nitrided SiO2 on the (0001) and (000-1) faces of 4H-SiC, C atom (bonded to 4 Si at 1.89 to 1.90 Å; 3.2 Å from the defect's centre; 3.2 Å into the 4H-SiC from the interface at the C face (000-1) of 4H-SiC) at interstitial H (charge +1; 2.3 Å into the 4H-SiC from the interface at the C face (000-1) of 4H-SiC) in a stack
functional: HSE06 ΔSCF
remark: atoms' shifts narrowly missed their lab check; one small model of the interface
ΔE_B(C 1s) relative to the same atom in the defect-free system: 0.27 eV

AlN, Si_Al-Y_Al complex, charge 0, spin 1/2, about C1 symmetry, nucleus: Al with 4 N at 1.88 to 1.90 Å, 3.12 Å from the atom with the most spin
functional: DD-PBE0 on HSE06 geometries
²⁷Al C_Q: -2.25 MHz
atomic spin population (Voronoi partitioning): 0.018 electrons

Si, Pt_Si-Li_i complex, spin-polarized, total moment 1 μB at charge state 0 and 2 μB at charge state -1
functional: HISS
remark: the spin is unsure; such values missed their lab check
vertical emission energy for radiative electron capture at charge state 0: 0.24 eV
vertical absorption energy for exciting an electron from the defect at charge -1 to the conduction band: 0.48 eV
photon energy of vertical emission on hole capture at charge -1, if radiative: 0.94 eV
Franck-Condon photoionization energy for hole release from charge 0: 1.18 eV

amorphous Si2N2O with 1.7 NH2, 3.4 OH and 3.4 NH per nm², etch step (*N)(*O)2Si(NH2) + HF(g) + NH3(g) → (*N)(*O)2SiF + NH3(g) + NH3(g) (HF replacing NH2, with NH3 as the proton's relay), at the Si that starts bonded to O at 1.63, O at 1.64, N at 1.71 and N at 1.72 Å, whose 1.71 Å bond breaks, 1.18 nm² cell
functional: r²SCAN+rVV10
remark: one patch of a glass that a learned potential made; one site of one small amorphous model; the surface is metastable, as it has a lower form
energy of the highest occupied state of the initial slab, referenced to vacuum: -5.59 eV
LUMO level of the slab before the etch step (E_vac = 0): -1.15 eV

gaseous Zr(vinyl)(OMe)3, name: trimethoxo(vinyl)zirconium
functional: G0W0@ωB97X-D3(BJ)//ωB97X-D3(BJ)
remark: not checked against measurements
binding energy of occupied level 1, counted from the highest, with levels of like energy grouped: 9.3 eV
binding energy of occupied level 2, counted from the highest, with levels of like energy grouped: 9.5 eV
binding energy of occupied level 3, counted from the highest, with levels of like energy grouped: 10.2 eV
binding energy of occupied level 4, counted from the highest, with levels of like energy grouped: 10.6 eV
binding energy of occupied level 5, counted from the highest, with levels of like energy grouped: 11.2 eV
binding energy of occupied level 6, counted from the highest, with levels of like energy grouped: 13.1 eV

monoclinic ZrO2 [No. 14], Si_Zr-Si_Zr complex, charge +1, spin 1/2, about C1 symmetry, nucleus: Si with 6 O at 1.77 to 1.90 Å, part of the defect, 5.01 Å from the atom with the most spin
functional: PBEsol on HSE06 geometries
atomic spin population (Voronoi partitioning): 0.000 electrons

wurtzite GaN [P63mc], Sc on Ga's site next to a vacancy of N, charge -1, spin 1, about Cs symmetry, nucleus: Ga with 3 N at 1.99 to 2.00 Å, 2.87 Å from the atom with the most spin
functional: PBEsol on HSE06 geometries
remark: the ground state is unsure; the isotropic part lacks core polarization
⁶⁹Ga isotropic hyperfine coupling: 666 MHz
⁶⁹Ga anisotropic hyperfine parameter b (A∥ = a + 2b): 22.2 MHz

amorphous oxide with a metal composition of In:Ga:Zn = 2:1:1, Zn atom (bonded to 4 O; 2.63 Å from the defect) at interstitial H (charge -1; as a hydroxyl; nearest metals Zn at 2.6 Å, Ga at 2.7 Å, In at 2.7 Å, In at 2.7 Å and Zn at 3.1 Å)
functional: HSE06 on r²SCAN geometries
remark: such values missed their lab check; a learned potential made the glass; it may ionize in a larger cell; metals trap two of the electrons, and in HSE06 such forms are almost never as stable as charge +1
⁶⁷Zn quadrupolar coupling constant C_Q: 13.1 MHz

amorphous Ga-Zn-O with Ga:Zn = 5:1, Ga atom (bonded to 4 O; 2.57 Å from the defect) at interstitial H (charge -1; as a hydroxyl; nearest metals Ga at 2.3 Å, Ga at 2.6 Å, Ga at 2.7 Å, Zn at 3.0 Å and Ga at 3.2 Å)
functional: r2SCAN
remark: such values missed their lab check; a learned potential made the glass; metals trap two of the electrons; includes a lasting rearrangement of the glass
nuclear quadrupole coupling constant C_Q of ⁷¹Ga: 24.0 MHz
electric field gradient asymmetry parameter: 0.29

amorphous oxide with a metal composition of In:Ga:Zn = 3:1:1, In atom (with a share of the trapped electrons; neighbours O at 2.10, 2.12 and 2.21 Å; nearest metal Ga at 2.85 Å; 1.4 Å from the defect) at an O vacancy (charge 0; the missing O was bonded to 1 In and 2 Ga; nearest metals In at 1.4 Å, Ga at 1.8 Å, Ga at 2.3 Å, In at 3.5 Å and In at 3.5 Å)
functional: r2SCAN
remark: a learned potential made the glass; it may ionize in a larger cell
excess s-electron population in the atomic sphere over that of the same atom in the absence of the defect: 0.17

reaction Rh(C2H4)2(acac)* → Rh(C2H4)2* + acac* on Rh(111) precovered with 5.1 C2H5 per nm², 1.57 nm² cell, acac: acetylacetonate
functional: RPBE//rev-vdW-DF2
remark: DFT didn't follow the whole path; the reactant is unbound in this method, so this means little
transition-state energy relative to the adsorbed reactant: 4.04 eV

H interstitial in amorphous In-Hf-Zn-O (In:Hf:Zn = 3:1:2), 145-atom model no. 5, E_F = E_CBM, chemical potential from ½H2
functional: HSE06
remark: a learned potential made the glass; not checked against measurements; includes a lasting rearrangement of the glass
most-stable-site formation energy (charge -1, OH plus two adjacent trapped electrons): -0.34 eV

amorphous HfO2 on monolayer MoS2, O atom (bonded to 4 Hf at 2.06 to 2.44 Å; 4.2 Å from the defect's centre; 4.0 Å into the amorphous HfO2 from the other interface) at an O vacancy (charge +2; 6.1 Å into the amorphous HfO2 from the interface) in a stack
functional: PBEsol ΔSCF on HSE06+D3(BJ) geometries
remark: atoms' shifts narrowly missed their lab check; one small model of the interface; includes a wider rearrangement of the stack
O 1s binding energy shift relative to the average inside the defect-free amorphous HfO2: 0.61 eV
initial-state contribution to the O 1s core-level shift relative to the mean line position inside defect-free amorphous HfO2: 0.61 eV
final-state contribution to the O 1s core-level shift relative to the mean line inside defect-free amorphous HfO2: 0.00 eV

cubic diamond (C), Be_C-H_i complex, charge 0, spin 1/2, about Cs symmetry, nucleus: C with 4 C at 1.53 to 1.55 Å, 2.42 Å from the atom with the most spin, mean of 2 alike
functional: r²SCAN on HSE06 geometries
remark: probably depends on the cell's size
atomic spin population (Voronoi partitioning): 0.030 electrons

bare Pt(111), ordered monolayer of the phosphonic acid C18H39O3P (R-PO(OH)2 → RPO3H* + ½ H2, R = octadecyl)
functional: r²SCAN+rVV10 on rev-vdW-DF2 geometries
remark: not checked against measurements; a small difference, which magnifies errors
energy change per molecule added on taking the packing density from 3.75 to 4.28 per nm² (negative if energy is released): -1.2 eV

InN(000-1):H, reaction H* + H* → H2(g) (recombinative desorption) at two neighbouring top atoms (N-H and N-H), H coverage of 3/4 monolayer, surface supercell of 1.30 nm²
functional: r²SCAN+rVV10
R(H-H) in the transition-state geometry, new bond: 0.86 angstrom
TS bond length of the shorter of the two N–H bonds that are cleaved: 1.37 angstrom
transition-state interatomic distance of the N–H bond broken in the reaction, larger of two values: 4.20 angstrom
lower limit of the transition-state imaginary frequency: 905 cm-1